Calculated properties

With r2SCAN+rVV10, we obtain for a 3-atom Ti cluster on Ru(0001) (lowest flat-lying form) a shortest Ti-Ti distance within the cluster of 3.20 Å, a shortest distance to a surface Ru atom of 2.26 Å, a net Bader charge on the cluster of 3.07 e, a net Hirshfeld spin moment on the cluster of 0.0 μB and an adhesion energy against the free cluster frozen in this shape (positive if bound) of 14.94 eV.
Calculations on a 3-atom Ti cluster on the bare TiC(100) surface (lowest in energy among the heaped or upright isomers) with r2SCAN+rVV10 yield a shortest Ti-Ti distance within the cluster of 2.65 Å, a shortest distance to a surface C atom of 2.17 Å, a net Bader charge on the cluster of 1.63 e, a net Hirshfeld spin moment on the cluster of 3.0 μB and an adhesion energy against the free cluster frozen in this shape (positive if bound) of 6.68 eV.
Calculations on 6-atom Ti cluster on clean Si(100), p(2×2) asymmetric-dimer reconstruction (lowest-energy flat-lying configuration) with r2SCAN+rVV10 (remark: an atom lies within the surface; the program warned about an electronic state; the flat form isn't level) yield a shortest Ti-Ti distance within the cluster of 2.58 Å, a shortest distance to a surface Si atom of 2.45 Å, a net Bader charge on the cluster of 5.61 e, a net Hirshfeld spin moment on the cluster of 1.6 μB and an adhesion energy against the free cluster frozen in this shape (positive if bound) of 21.35 eV.
With PBEsol, we obtain for a 5-atom Ti cluster on bare θ-TaN(0001), ending in Ta (lowest flat-lying form) a shortest Ti-Ti distance within the cluster of 2.60 Å, a shortest distance to a surface Ta atom of 2.62 Å, a net Bader charge on the cluster of 1.74 e, a net Hirshfeld spin moment on the cluster of 0.0 μB and an adhesion energy against the free cluster frozen in this shape (positive if bound) of 18.08 eV.
With r2SCAN+rVV10, we obtain for 4-atom Ti cluster on the Al(111) surface (lowest in energy among the heaped or upright isomers) a shortest Ti-Ti distance within the cluster of 2.57 Å, a shortest distance to a surface Al atom of 2.65 Å, a net Hirshfeld spin moment on the cluster of 2.6 μB and an adhesion energy against the free cluster frozen in this shape (positive if bound) of 7.63 eV.
Calculations on 4-atom Ti cluster on the Ir(111) surface (lowest in energy among the heaped or upright isomers) with r2SCAN+rVV10 yield a shortest Ti-Ti distance within the cluster of 2.76 Å, a shortest distance to a surface Ir atom of 2.43 Å, a net Bader charge on the cluster of 3.17 e, a net Hirshfeld spin moment on the cluster of 4.4 μB and an adhesion energy against the free cluster frozen in this shape (positive if bound) of 15.06 eV.
Calculations on Ti4 cluster adsorbed on clean alpha-Al2O3(0001) (lowest-energy flat-lying configuration) with r2SCAN+rVV10 (remark: the flat form isn't level) yield a shortest Ti-Ti distance within the cluster of 2.44 Å, a shortest distance to a surface O atom of 2.10 Å, a net Bader charge on the cluster of 2.83 e, a net Hirshfeld spin moment on the cluster of 1.3 μB and an adhesion energy against the free cluster frozen in this shape (positive if bound) of 10.13 eV.
With r2SCAN+rVV10, we obtain for a 4-atom Ti cluster on the bare TaC(100) surface (lowest in energy among the heaped or upright isomers) a shortest Ti-Ti distance within the cluster of 2.68 Å, a shortest distance to a surface C atom of 2.02 Å, a net Bader charge on the cluster of 1.81 e, a net Hirshfeld spin moment on the cluster of 4.9 μB and an adhesion energy against the free cluster frozen in this shape (positive if bound) of 9.08 eV.
With r2SCAN+rVV10, we obtain for a 4-atom Ti cluster on the bare ZrN(100) surface (lowest in energy among the heaped or upright isomers) (remark: its magnetic state differs between methods) a shortest Ti-Ti distance within the cluster of 2.48 Å, a shortest distance to a surface N atom of 1.98 Å, a net Bader charge on the cluster of 0.17 e, a net Hirshfeld spin moment on the cluster of 4.7 μB and an adhesion energy against the free cluster frozen in this shape (positive if bound) of 7.64 eV.
Calculations on 6-atom Ti cluster on the Mo(110) surface (lowest in energy among the heaped or upright isomers) with r2SCAN+rVV10 yield a shortest Ti-Ti distance within the cluster of 2.45 Å, a shortest distance to a surface Mo atom of 2.35 Å, a net Bader charge on the cluster of 3.02 e, a net Hirshfeld spin moment on the cluster of 3.2 μB and an adhesion energy against the free cluster frozen in this shape (positive if bound) of 18.63 eV.
Calculations on a 3-atom Ti cluster on the bare MgO(100) surface (lowest in energy among the heaped or upright isomers) with r2SCAN+rVV10 yield a shortest Ti-Ti distance within the cluster of 2.14 Å, a shortest distance to a surface O atom of 1.96 Å, a net Bader charge on the cluster of -0.01 e, a net Hirshfeld spin moment on the cluster of 2.0 μB and an adhesion energy against the free cluster frozen in this shape (positive if bound) of 2.90 eV.
Calculations on Ti_3 on one layer of hexagonal BN (h-BN) (lowest in energy among the heaped or upright isomers) with r2SCAN+rVV10 yield a shortest Ti-Ti distance within the cluster of 2.23 Å, a shortest distance to a surface B atom of 2.19 Å, a net Bader charge on the cluster of 0.84 e, a net Hirshfeld spin moment on the cluster of 3.8 μB and an adhesion energy against the free cluster frozen in this shape (positive if bound) of 1.45 eV.
With r2SCAN+rVV10, we obtain for a 3-atom Ti cluster on the bare GaN(10-10) surface (lowest-energy flat-lying configuration) a shortest Ti-Ti distance within the cluster of 3.39 Å, a shortest distance to a surface N atom of 1.95 Å, a net Bader charge on the cluster of 3.87 e, a net Hirshfeld spin moment on the cluster of 3.9 μB and an adhesion energy against the free cluster frozen in this shape (positive if bound) of 11.79 eV.
With r2SCAN+rVV10, we obtain for a 2-atom Ti cluster on Cu(111) (lowest flat-lying form) a shortest Ti-Ti distance within the cluster of 2.55 Å, a shortest distance to a surface Cu atom of 2.49 Å, a net Bader charge on the cluster of 1.50 e, a net Hirshfeld spin moment on the cluster of 4.4 μB and an adhesion energy against the free cluster frozen in this shape (positive if bound) of 5.65 eV.
Calculations on a supported Ti_5 cluster on a graphene sheet (lowest in energy among the heaped or upright isomers) with r2SCAN+rVV10 yield a shortest Ti-Ti distance within the cluster of 2.45 Å, a shortest distance to a surface C atom of 2.32 Å, a net Bader charge on the cluster of 2.71 e, a net Hirshfeld spin moment on the cluster of 5.6 μB and an adhesion energy against the free cluster frozen in this shape (positive if bound) of 5.04 eV.
With r2SCAN+rVV10, we obtain for 6-atom Ti cluster on the W(110) surface (lowest in energy among the heaped or upright isomers) a shortest Ti-Ti distance within the cluster of 2.43 Å, a shortest distance to a surface W atom of 2.43 Å, a net Bader charge on the cluster of 3.34 e, a net Hirshfeld spin moment on the cluster of 3.4 μB and an adhesion energy against the free cluster frozen in this shape (positive if bound) of 19.55 eV.
Calculations on 6-atom Ti nanocluster on adsorbate-free beta-Mo2N(001) (lowest-energy flat-lying configuration) with PBEsol yield a shortest Ti-Ti distance within the cluster of 2.68 Å, a shortest distance to a surface N atom of 1.91 Å, a net Bader charge on the cluster of 3.82 e, a net Hirshfeld spin moment on the cluster of 0.6 μB and an adhesion energy against the free cluster frozen in this shape (positive if bound) of 21.69 eV.
With r2SCAN+rVV10, we obtain for a 5-atom Ti cluster on the bare TiN(100) surface (lowest-energy flat-lying configuration) a shortest Ti-Ti distance within the cluster of 2.62 Å, a shortest distance to a surface N atom of 1.94 Å, a net Bader charge on the cluster of 1.86 e, a net Hirshfeld spin moment on the cluster of 3.1 μB and an adhesion energy against the free cluster frozen in this shape (positive if bound) of 12.63 eV.
With r2SCAN+rVV10, we obtain for 6-atom Ti cluster on the Ta(110) surface (lowest in energy among the heaped or upright isomers) a shortest Ti-Ti distance within the cluster of 2.48 Å, a shortest distance to a surface Ta atom of 2.48 Å, a net Bader charge on the cluster of 2.24 e, a net Hirshfeld spin moment on the cluster of 2.0 μB and an adhesion energy against the free cluster frozen in this shape (positive if bound) of 17.85 eV.
Calculations on a 2-atom titanium nucleus on the surface of monolayer WSe2 (lowest in energy among the heaped or upright isomers) with r2SCAN+rVV10 yield a shortest Ti-Ti distance within the cluster of 2.46 Å, a shortest distance to a surface Se atom of 2.55 Å, a net Bader charge on the cluster of 0.71 e, a net Hirshfeld spin moment on the cluster of 4.9 μB and an adhesion energy against the free cluster frozen in this shape (positive if bound) of 1.76 eV.
With r2SCAN+rVV10, we obtain for a 3-atom cluster of titanium on an α-cristobalite SiO2(101) slab terminated with 4.9 single silanols nm⁻² (lowest-energy flat-lying configuration) (remark: the flat form isn't level) a shortest Ti-Ti distance within the cluster of 2.51 Å, a shortest distance to a surface O atom of 2.02 Å, a net Bader charge on the cluster of 1.41 e, a net Hirshfeld spin moment on the cluster of 2.0 μB and an adhesion energy against the free cluster frozen in this shape (positive if bound) of 3.40 eV.
Calculations on a 5-atom titanium nucleus on the surface of monolayer MoS2 (lowest in energy among the heaped or upright isomers) with r2SCAN+rVV10 yield a shortest Ti-Ti distance within the cluster of 2.51 Å, a shortest distance to a surface S atom of 2.27 Å, a net Bader charge on the cluster of 3.51 e, a net Hirshfeld spin moment on the cluster of 0.9 μB and an adhesion energy against the free cluster frozen in this shape (positive if bound) of 8.44 eV.
Calculations on 6-atom Ti cluster on the Ti(0001) surface (lowest in energy among the heaped or upright isomers) with PBEsol (remark: the program warned about an electronic state; the slab's magnetism may be an artefact) yield a shortest Ti-Ti distance within the cluster of 2.50 Å, a shortest distance to a surface Ti atom of 2.55 Å, a net Hirshfeld spin moment on the cluster of 0.0 μB and an adhesion energy against the free cluster frozen in this shape (positive if bound) of 17.62 eV.
With r2SCAN+rVV10, we obtain for a 4-atom Ti cluster on bare AlN(10-10) (lowest heaped or upright form) a shortest Ti-Ti distance within the cluster of 2.52 Å, a shortest distance to a surface N atom of 2.13 Å, a net Hirshfeld spin moment on the cluster of 3.9 μB and an adhesion energy against the free cluster frozen in this shape (positive if bound) of 7.80 eV.
Calculations on a 3-atom Ti cluster on bare InP(110) (lowest form found, including any reaction with the surface) with r2SCAN+rVV10 (remark: may include a change of the surface itself; an atom lies within the surface; it reacts with the surface, and a lower structure may well be missing) yield a shortest Ti-Ti distance within the cluster of 2.88 Å, a shortest distance to a surface P atom of 2.32 Å, a net Bader charge on the cluster of 4.08 e, a net Hirshfeld spin moment on the cluster of 0.0 μB and an adhesion energy against the free cluster frozen in this shape (positive if bound) of 12.32 eV.